Ir(111) with one fcc-bound O atom per four top-layer Ir atoms (2×2 periodicity), Si atom (bonded to 3 H and N) of intact adsorbed SiH3(NMe2), adsorbed at an areal density of 0.98/nm²
functional: r2SCAN ΔSCF on r2SCAN+rVV10 geometries
remark: not checked against measurements; at best metastable, as a reacted form is lower
core-level Si 2p3/2 binding-energy shift (relative to Si bonded to 3 H and N in gaseous SiH3(NMe2), after adding the adsorbate-free surface's work function): -0.39 eV
initial-state part of the Si 2p3/2 shift (relative to Si bonded to 3 H and N in gaseous SiH3(NMe2), after adding the adsorbate-free surface's work function): 1.73 eV
final-state (screening) part of the Si 2p3/2 shift (relative to Si bonded to 3 H and N in gaseous SiH3(NMe2), after adding the adsorbate-free surface's work function): -2.12 eV

Ge(100)-(2×1), with one OH and one H on each dimer, and every OH on the same side of the row, Si atom (in SiH4, which has no bond to the surface; bonded to 4 H) of reacted Si2H6 (split into H3OSi (with OH from the slab, on Ge) and H4Si (with no bond to the surface)), coverage 0.78 per nm²
functional: HSE06 ΔSCF on r2SCAN+rVV10 geometries
remark: not checked against measurements; other products may be lower
Si 2p3/2 binding energy shift relative to Si bonded to 3 H and Si in gas-phase Si2H6: -1.17 eV